Calculated properties

TS2 for cleavage of the Ga–As bond of the GaAs model cluster Ga(OH)2(H2O)-AsH2 by HF in water, 2 further explicit waters, etchant at 1 mol/L, a path on which the metal first binds the new group; at this point: 3 H transfers by ωB97M-V/SMD//B3LYP-D4 -> Wiberg bond index of the Ga–As bond to the leaving group 0.80, partial charge on the central Ga from IAO population analysis 1.18 e, intrinsic atomic orbital (IAO) charge of the departing arsenic 0.11 e
EtNH2 adsorbed on Si(111), with one H on each top Si atom, molecularly adsorbed at 0.87 per nm² by r²SCAN+rVV10 (remark: not checked against measurements) -> energy of adsorption, negative when adsorption is favorable -0.23 eV
interstitial O in amorphous InGaZnO4 (cooling rate of 270 × 10¹² K/s), at a site where it rests at charge 0 as a peroxide ion, with O bonded to Zn at 2.01 Å, Zn at 2.05 Å, In at 2.34 Å, and O bonded to Zn at 2.06 Å, Ga at 2.14 Å, Fermi level at the conduction band minimum, against ½O2 by DD-PBE0 (remark: a learned potential made the glass; not checked against measurements, and a related check on crystals missed; one site in one model) -> formation energy in charge state -2 -2.02 eV
cubic boron monoarsenide, substitutional bismuth on the boron site, overall spin moment 1 μB when the defect charge is +1, 0 μB when it is 0 by r²SCAN (remark: such energies were too low in their lab check) -> vertical PL energy, conduction band electron captured by the defect at q = +1 0.56 eV, Franck-Condon photoionization energy for electron release from charge 0 0.73 eV, vertical optical emission energy, defect to valence band, charge 0 before capture 0.64 eV, vertical optical transition energy for hole ionization at q = +1 0.82 eV
Si-Si bond cleavage in SiH2(NH2)-SiH3 by HF in aqueous solution (Si-rich SiN_x cluster model), explicit solvation by 3 further H2O, 1 mol dm⁻³ etchant, by an associative mechanism by ωB97M-V/C-PCM//B3LYP-D4 (remark: this method missed its lab check; the change with temperature is unreliable; probably overstates the barrier, as another protonated group would leave first) -> log10 of the per-bond transition state theory rate in s⁻¹ at 80 °C in 1 M etchant -0.3
alpha-quartz silicon(IV) oxide, pair made of substitutional boron on the silicon site and lithium at an interstitial site, charge -1, spin 1/2, about C1 symmetry, nucleus: Li with 3 O at 1.86 to 2.09 Å, 1 B at 2.42 Å and 1 Si at 2.60 Å, part of the defect, 2.6 Å from the atom with the most spin by HSE06 (remark: this charge is never the stable one) -> ⁷Li isotropic hyperfine coupling constant 45.4 MHz, lithium-7 axial hyperfine parameter (A∥ − a_iso)/2 4.15 MHz, quadrupole coupling constant χ(⁷Li) 0.15 MHz, net unpaired spin inside the atomic Voronoi polyhedron 0.187 electrons, l = 0 projected spin population in the atom's PAW sphere 0.006 electrons, l = 1 component of the spin population in the atom's PAW sphere 0.010 electrons
cyclo[C(CHCH)CHCHCHCH](ads) → cyclo[C(CHC)CHCHCHCH](ads) + H(ads) over Al-terminated Ni2Al3 (10-11) by rev-vdW-DF2 -> TS C···H distance (bond cleavage) 1.72 Å, magnitude of the TS imaginary frequency with the slab atoms held fixed 826 1/cm, total net Bader charge of the adsorbed species in the TS geometry -3.13 e, zero-point vibrational energy correction to the forward reaction barrier -0.13 eV
(CH3)3CNH2* → CH3C(CH2)(CH3)NH2* + H* on Cp-precovered Ir(111) (1.9 Cp/nm²), in-plane cell area 1.61 nm² by harmonic transition-state theory on optB88-vdW//rev-vdW-DF2 (remark: the same calculation in rev-vdW-DF2 missed its lab check on clean surfaces' barriers; the layer has a lower arrangement that the search missed; any barrier to entering the layer is left out; may be too fast, as any rise to the separated fragments isn't counted) -> log10 of the reactive sticking coefficient at 300 °C, neglecting site blocking by the layer -1.2
bare anatase TiO2(101), F atom (in F3Si; bonded to Si; one of 2 alike) of reacted SiF4 (split into F3Si (on O and Ti) and F (on Ti)), coverage 0.86 per nm² by PBEsol ΔSCF on r²SCAN+rVV10 geometries (remark: its lab check passed, but had no case like this; other products may be lower) -> BE(F 1s) relative to E_vac of the surface prior to adsorption (single-line experimental calibration) 692.43 eV
clean Cu2O(111) slab, Cl atom (in ClH2Si; bonded to Si, and to Cu of the surface) of reacted SiH2Cl2 (split into ClH2Si (on Cu and O) and Cl (on Cu)), adsorbate coverage of 0.81 per nm² by r²SCAN+rVV10 (remark: another termination may be more stable; the surface is metastable, as it has a lower form; includes a rearrangement of the slab; other products may be lower) -> d_Cl-Si 2.18 Å, length of the Cl-Cu bond to the substrate 2.23 Å, vertical offset Δz from the highest non-H atom of the pre-adsorption surface 1.6 Å
cubic Y2O3 (Ia-3), interstitial Mn, in the lowest form on its migration path by r²SCAN (remark: depends on the cell's size; a rival form or path lies close; the supercell may bias an open shell's anisotropy; not checked against measurements) -> minimum principal component of the elastic dipole tensor, charge state +3, Fermi level at the valence band maximum (positive for expansion) 7.5 eV, middle principal elastic dipole moment at charge +3, Fermi level at VBM (sign convention: positive expands the crystal) 14.0 eV, largest elastic dipole eigenvalue at charge +3, Fermi energy at the valence-band maximum (positive if the lattice expands) 15.9 eV
C (Fd-3m), B on C's site next to interstitial C, charge 0, spin 1/2, about Cs symmetry, nucleus: C with 3 C at 1.53 to 1.55 Å and 1 B at 1.57 Å, 2.29 Å from the atom with the most spin, mean of 2 alike by HSE06 -> isotropic ¹³C hyperfine coupling constant 34.0 MHz, dipolar ¹³C hyperfine coupling constant T (A∥ = a_iso + 2T) 3.88 MHz, net unpaired spin inside the atomic Voronoi polyhedron 0.033 electrons, l = 0 projected spin population in the atom's PAW sphere 0.004 electrons, l = 1 component of the spin population in the atom's PAW sphere 0.018 electrons
substitutional carbon (C_O) with additional hydrogen near the a-Al2O3/a-In3GaZn2O8 heterointerface, 2.3 Å deep in a-In3GaZn2O8, measured from interface 1 by HSE06 (remark: one site in one model; this method missed its lab check) -> C-13 A_iso for the atom with the most unpaired spin in the 0 charge state 61.4 MHz
subsurface interstitial F under the Al-terminated NiAl(100) surface, the most weakly bound atom of an adsorbed layer of 4.5 F atoms/nm² (3 per cell), with the others left on the surface, most stable site 2.15 to 4.3 Å deep by RPBE on rescaled rev-vdW-DF2 geometries (remark: the same calculation in rev-vdW-DF2 missed its lab check on pure metals; reference state: metastable, as a structure with another adatom moved lies lower) -> energy relative to adsorbed F 4.70 eV
amorphous indium zinc oxide with an atomic In:Zn ratio of 2:1, O atom (bonded to 4 In; 3.91 Å from the defect) at an O vacancy holding two H (charge +2; as one H on metal and a hydroxyl; the missing O was bonded to 2 In and 2 Zn; nearest metals Zn at 2.2 Å, In at 2.2 Å, Zn at 2.3 Å, In at 2.6 Å and In at 2.9 Å) by LAK on r²SCAN geometries (remark: such values missed their lab check; a learned potential made the glass; includes a lasting rearrangement of the glass) -> ¹⁷O quadrupole coupling constant (C_Q) 2.38 MHz
Sn interstitial in a-Si4O5N2, EF at midgap by r²SCAN+rVV10 on r²SCAN geometries (remark: not checked against measurements; a learned potential made the glass; no lower charge was tried) -> q of the most stable charge state 0.00 e